crystal, symmetry, case, theory, result, observed
ScZrN2, R-3m, -, DFT-r2SCAN, ρ 5.82 g/cm³; energy relative to the most stable decomposition products 11 meV atom⁻¹; cohesive energy of the solid 6.92 eV/atom; DOS at EF 0.24 per eV per atom, -
AcGaN, R-3m, -, DFT-r2SCAN, ρ 8.14 g/cm³; energy relative to the most stable decomposition products -35 meV atom⁻¹; cohesive energy of the solid 4.77 eV/atom; DOS at EF 0.05 per eV per atom, -
Nd2Cu2Hg, Cmmm, -, DFT-r2SCAN, ρ 9.04 g/cm³; energy relative to the most stable decomposition products 6 meV atom⁻¹; DOS at EF 0.81 per eV per atom, -
KAlO2, Fd-3m, -, DFT-r2SCAN, ρ 2.56 g/cm³; energy relative to the most stable decomposition products 80 meV atom⁻¹; cohesive energy of the solid 5.26 eV/atom, -
BaCo(PO4)F, P212121, -, r2SCAN+U+rVV10, ρ 4.96 g/cm³; energy relative to the most stable decomposition products -14 meV atom⁻¹, -
CaCu2In, Pmma, -, DFT-r2SCAN, ρ 6.12 g/cm³; energy relative to the most stable decomposition products 28 meV atom⁻¹; cohesive energy of the solid 3.35 eV/atom; DOS at EF 0.39 per eV per atom, -
Ho10Tl3Bi3, P-62m, -, r2SCAN+rVV10, ρ 10.74 g/cm³; energy relative to the most stable decomposition products -29 meV atom⁻¹; DOS at EF 0.42 per eV per atom, -
AgZnInSe3, C2221, -, r2SCAN+rVV10, ρ 5.65 g/cm³; energy relative to the most stable decomposition products 15 meV atom⁻¹; cohesive energy of the solid 3.19 eV/atom, -
SmZnGe, P63/mmc, -, DFT-r2SCAN, ρ 7.58 g/cm³; energy relative to the most stable decomposition products -85 meV atom⁻¹; DOS at EF 0.25 per eV per atom, -
Y4CuTe3, Cmmm, -, DFT-HSE06, ρ 5.97 g/cm³; energy relative to the most stable decomposition products 46 meV atom⁻¹, -
NaAuGe, Pnma, -, DFT-r2SCAN, ρ 8.02 g/cm³; energy relative to the most stable decomposition products 45 meV atom⁻¹; cohesive energy of the solid 3.08 eV/atom; DOS at EF 0.24 per eV per atom, -
Sr3Ag4Ga4, Immm, -, DFT-r2SCAN, ρ 6.26 g/cm³; energy relative to the most stable decomposition products 124 meV atom⁻¹; cohesive energy of the solid 2.86 eV/atom; DOS at EF 0.74 per eV per atom, -
TlInS2, C2/c, no spin, r2SCAN+rVV10, ρ 5.87 g/cm³; cohesive energy of the solid 3.45 eV/atom, -
Zr4RhGa, I422, -, DFT-r2SCAN, ρ 7.47 g/cm³; energy relative to the most stable decomposition products 12 meV atom⁻¹; cohesive energy of the solid 5.72 eV/atom; DOS at EF 0.69 per eV per atom, -
Al3BC3, P63/mmc, -, r2SCAN+rVV10, ρ 2.68 g/cm³; energy relative to the most stable decomposition products 6 meV atom⁻¹; cohesive energy of the solid 6.02 eV/atom, Al3BC3 (phase not stated): density 2.58 g/cm³ (ceramic)
BaTiSi3O9, P-6c2, -, DFT-r2SCAN, ρ 3.66 g/cm³; energy relative to the most stable decomposition products -21 meV atom⁻¹; cohesive energy of the solid 6.51 eV/atom, "density 3.64 g/cm³ (benitoite, measured specific gravity)"
K6CdTe4, P63mc, -, r2SCAN+rVV10, ρ 3.29 g/cm³; energy relative to the most stable decomposition products -29 meV atom⁻¹; cohesive energy of the solid 2.69 eV/atom, -
BaAg2SiTe4, I222, -, r2SCAN+rVV10, ρ 5.88 g/cm³; energy relative to the most stable decomposition products 13 meV atom⁻¹; cohesive energy of the solid 3.54 eV/atom, -
InSiSe3, P-31m, -, vdW-DF-cx, ρ 5.12 g/cm³; energy relative to the most stable decomposition products -50 meV atom⁻¹, -
CeTh3O8, R-3m, -, r2SCAN+rVV10, ρ 9.37 g/cm³; energy relative to the most stable decomposition products 6 meV atom⁻¹; cohesive energy of the solid 7.97 eV/atom, -
La6Pd2Ag, P-31m, -, DFT-r2SCAN, ρ 6.02 g/cm³; energy relative to the most stable decomposition products 178 meV atom⁻¹; cohesive energy of the solid 4.13 eV/atom; DOS at EF 0.88 per eV per atom, -
La3Pd7Ge4, Immm, -, DFT-r2SCAN, ρ 8.96 g/cm³; energy relative to the most stable decomposition products 73 meV atom⁻¹; cohesive energy of the solid 4.81 eV/atom; DOS at EF 0.70 per eV per atom, -
Zr3Al, I4/mmm, -, DFT-r2SCAN, ρ 5.89 g/cm³; energy relative to the most stable decomposition products 34 meV atom⁻¹; cohesive energy of the solid 5.44 eV/atom; DOS at EF 0.94 per eV per atom, Zr3Al (Pm-3m): density 5.971 g/cm³ (X-ray density)
LiCeF5, I41/a, -, r2SCAN+rVV10, ρ 4.62 g/cm³; energy relative to the most stable decomposition products -14 meV atom⁻¹; cohesive energy of the solid 5.28 eV/atom, -
tin sesquioxide (Sn2O3), R-3, -, DFT-r2SCAN, ρ 5.34 g/cm³; energy relative to the most stable decomposition products 62 meV atom⁻¹; cohesive energy of the solid 4.63 eV/atom, -
GeSi2S6, C2/c, -, r2SCAN+rVV10, ρ 2.67 g/cm³; energy relative to the most stable decomposition products 52 meV atom⁻¹; cohesive energy of the solid 4.16 eV/atom, -
manganese metagermanate (MnGeO3), C2/c, -, r2SCAN+U, ρ 4.89 g/cm³; energy relative to the most stable decomposition products -11 meV atom⁻¹, "MnGeO3 (orthopyroxene (enstatite type), Pbca): density 4.777 g/cm³ (X-ray lattice constants)"
Al5Sb3Te3, Pmm2, -, DFT-r2SCAN, ρ 4.29 g/cm³; energy relative to the most stable decomposition products 11 meV atom⁻¹; cohesive energy of the solid 3.34 eV/atom, -
ZnIn2SnSb4, I-42m, -, r2SCAN+rVV10, ρ 5.69 g/cm³; energy relative to the most stable decomposition products 5 meV atom⁻¹; cohesive energy of the solid 2.84 eV/atom, -
chalcopyrite CuBS2, -, -, DFT-r2SCAN, ρ 4.09 g/cm³; energy relative to the most stable decomposition products -15 meV atom⁻¹; cohesive energy of the solid 4.43 eV/atom, -
LiLa3MnO7, P21/m, -, DFT-r2SCAN, ρ 6.60 g/cm³; energy relative to the most stable decomposition products -34 meV atom⁻¹; cohesive energy of the solid 6.22 eV/atom, -
KTb2CuSe4, Cmcm, -, DFT-r2SCAN, ρ 5.94 g/cm³; energy relative to the most stable decomposition products -17 meV atom⁻¹, -